When ZrIrCoZn intermetallic [F-43m, #216] is calculated with MACE-MPA-0 (machine-learned potential), the VRH shear modulus G is 61.30 GPa, the VRH Young's modulus is 165.5 GPa, the C11 is 223.1 GPa, the C12 is 164.1 GPa, the C44 is 99.55 GPa and the Poisson's ratio from the Hill-averaged bulk and shear moduli is 0.350.